Al5Ni2La (space group Immm) / r²SCAN / atomic volume 17.0 Å³ per atom